AuInBr4 (gold indium bromide) (space group R-3m) | PBE+D3(BJ) | volume per atom 27.9 Å³/atom
Ba3TaTi2O9 (barium tantalum titanium oxide) (space group P4/mmm) | PBE | volume per atom 13.6 Å³/atom
Nb2NAsO (space group P2/m), at p = 2 GPa | PBEsol | volume per atom 17.7 Å³/atom
FeCo2Ni (space group P4/mmm), +1% biaxial strain in the (100) plane | PET-OMat-S (machine-learned potential) | volume per atom 11.1 Å³/atom